The initial uptake of MoO2Cl2 with no inhibitor on W native oxide (a-WO₃ model, OH coverage 4.1 nm⁻²) versus a-HfO₂ (OH coverage 6.7 nm⁻²) (at 10 Pa precursor) was studied in transition-state theory on HSE06-D3(BJ)//r2SCAN+rVV10 (no better than guessing on published processes) (remark: r2SCAN+rVV10 missed its lab check on sticking probabilities; first steps on ideal surfaces, not a film's selectivity; one patch of a glass that a learned potential made; the limits are for a further step that takes 1 s or no time; this approach missed its lab check on selectivity; uptake on oxidised W may be too low), where its lower limit of log10(uptake rate on oxidized W / uptake rate on HfO₂) at 250 °C equals -1.9, its lower limit of log10(uptake rate on oxidized W / uptake rate on HfO₂) at 400 °C equals -2.6, its lower limit of log10(uptake rate on oxidized W / uptake rate on HfO₂) at 550 °C equals -2.9, its log10(rox-W/r_HfO₂) upper bound (250 °C) equals -0.1, its log10(rox-W/r_HfO₂) upper bound (400 °C) equals -0.7 and its log10(rox-W/r_HfO₂) upper bound (550 °C) equals -1.3.